DFT results

YZn3As3 (space group P63/mmc), on the lattice of YZn3P3 by SOGGA11 => DOS within ~0.4 eV of E_F 0.084 states/eV per atom
Ta2W2S7Se (space group P3m1, #156) by rVV10 => DOS within ~0.4 eV of E_F 0.465 states/eV per atom, Voigt–Reuss–Hill shear modulus 32.85 GPa, Young's modulus (Voigt–Reuss–Hill average) 80.91 GPa, elastic stiffness c11 163.3 GPa, elastic stiffness c12 23.49 GPa, elastic stiffness c13 20.44 GPa
Y3BiO (space group Pm-3m, #221) by MS-B86bl => DOS within ~0.4 eV of E_F 0.989 states/eV per atom
Ba3SrGa4Si4 (space group P-6m2, #187), uniaxially strained by -0.75% along [0001] by MS-PBEl => DOS within ~0.4 eV of E_F 0.429 states/eV per atom, E_strained − E_unstrained 0.421 meV per atom, uniaxial stress (+ tensile, − compressive) -0.546 GPa
Sc8Zr2ZnIn (space group I4/mmm, #139) by vdW-DF-cx => DOS within ~0.4 eV of E_F 1.356 states/eV per atom
TiNbB4 (space group Pmma), 2 + 2 superlattice by r²SCAN+SOC => DOS within ~0.4 eV of E_F 0.257 states/eV per atom
ZrNb2MoS8 (space group P3m1, #156) by DFT-r2SCAN => DOS within ~0.4 eV of E_F 0.291 states/eV per atom, spin polarization near the Fermi level -32.25 %, maximum local spin moment 0.501 μB
V3PtS3Se5 (space group P3m1) by vdW-DF2 => DOS within ~0.4 eV of E_F 0.672 states/eV per atom, spin polarization near the Fermi level 75.68 %, maximum local spin moment 1.231 μB
Ta2TiCo9 (space group P-3m1), -1.5% biaxial strain in the (0001) plane by mBEEF => DOS within ~0.4 eV of E_F 0.700 states/eV per atom
RhPtCu2Te8 (space group C2/m, #12) by DFT-PBEsol => DOS within ~0.4 eV of E_F 0.470 states/eV per atom, Voigt–Reuss–Hill shear modulus 27.80 GPa, Young's modulus (Voigt–Reuss–Hill average) 70.59 GPa, highest Γ-point phonon frequency of the simulation cell 207.8 cm^-1, ΔH_mix relative to PtCuTe4 (P2/m) and RhCuTe4 (P2/m) 1.420 meV per atom, VRH Poisson's ratio 0.270
SnMoTe4 (space group Pmmn) by r²SCAN+rVV10 => DOS within ~0.4 eV of E_F 0.545 states/eV per atom
Ag2GeTe3 (space group Cm, #8) by vdW-DF-cx => DOS within ~0.4 eV of E_F 0.289 states/eV per atom
TiSn3S6Te2 (space group P3m1, #156), uniaxial [11-20] strain of -4.5%, laterally clamped by HSE06+D3(BJ) => DOS within ~0.4 eV of E_F 0.189 states/eV per atom, E_strained − E_unstrained 18.85 meV per atom, uniaxial stress (+ tensile, − compressive) -6.163 GPa
TaNbMo8 (space group P-1, #2) by r²SCAN+SOC => DOS within ~0.4 eV of E_F 0.481 states/eV per atom, ΔH_mix relative to TaMo4 (I4/m) and NbMo4 (I4/m) 0.082 meV per atom
VSnO4 (space group I41md) by GAM => DOS within ~0.4 eV of E_F 0.370 states/eV per atom, spin polarization near the Fermi level 99.99 %, maximum local spin moment 1.173 μB
Hg5Sn3Se8 (space group R-3m, #166) by EV93 => DOS within ~0.4 eV of E_F 0.297 states/eV per atom
SnGeSi4 (space group P3m1, #156), uniaxially strained by -1.6% along [0001] by PBEsol+SOC => DOS within ~0.4 eV of E_F 0.089 states/eV per atom
CTiV (space group P-3m1), 4 + 4 superlattice by DFT-r2SCAN => DOS within ~0.4 eV of E_F 0.712 states/eV per atom
LaZrGe (space group Fmmm, #69) by DFT-HSE06 => DOS within ~0.4 eV of E_F 1.056 states/eV per atom
PdAuO2 (space group P2/m, #10) by DFT-PBEsol => DOS within ~0.4 eV of E_F 0.319 states/eV per atom, highest Γ-point phonon frequency of the simulation cell 584.7 cm^-1
LuWO4 (space group P2/c, #13), +1.6% isotropic strain within the (010) plane by r²SCAN+D3(BJ) => DOS within ~0.4 eV of E_F 0.426 states/eV per atom, E_strained − E_unstrained 5.576 meV per atom, ⟨σ_∥⟩ (tension positive) 4.667 GPa
FePb2 (space group Fmmm, #69) by BLYP => DOS within ~0.4 eV of E_F 1.000 states/eV per atom, maximum local spin moment 2.666 μB
In5P2AsNSb (space group Cm, #8) by r²SCAN+SOC => DOS within ~0.4 eV of E_F 0.057 states/eV per atom
LaYSc2Au4Ga4 (space group C2/m, #12) by DFT-HSE06 => DOS within ~0.4 eV of E_F 0.343 states/eV per atom
Sc8Zr2ZnHg (space group I4/mmm, #139), uniaxially strained by +1% along [110] by HSE12s => DOS within ~0.4 eV of E_F 1.025 states/eV per atom, E_strained − E_unstrained 0.582 meV per atom, uniaxial stress (+ tensile, − compressive) 0.848 GPa
ZrTiSe6 (space group Pm, #6) by GFN1-xTB (tight binding) => DOS within ~0.4 eV of E_F 0.540 states/eV per atom, highest Γ-point phonon frequency of the simulation cell 273.1 cm^-1
Mg2NbO3 (space group C2/m, #12), cell parameters taken from Mg2VO3 by vdW-DF-cx+U => DOS within ~0.4 eV of E_F 0.161 states/eV per atom
Ta2NbPt3Al6 (space group Cmmm, #65) by DFT-PBEsol => DOS within ~0.4 eV of E_F 0.443 states/eV per atom, highest Γ-point phonon frequency of the simulation cell 342.0 cm^-1
PtAu3Al8 (space group Pm-3m, #221) by rMS-RPBEl (remark: doubtful) => DOS within ~0.4 eV of E_F 0.386 states/eV per atom, ΔH_mix relative to AuAl2 (Fm-3m) and PtAl2 (Fm-3m) 1.427 meV per atom
Sc6As2PSe3 (space group C2/m), +1.2% uniaxial strain along [100] by DFT (LDA) => DOS within ~0.4 eV of E_F 0.381 states/eV per atom, E_strained − E_unstrained 1.296 meV per atom, uniaxial stress (+ tensile, − compressive) 1.880 GPa
Rh3Al (space group P4/mbm, #127), cell parameters taken from Pd3Al by DFT-PBEsol => DOS within ~0.4 eV of E_F 0.981 states/eV per atom
Ca4Zn (space group I4/mmm, #139) by r²SCAN+SOC => DOS within ~0.4 eV of E_F 0.921 states/eV per atom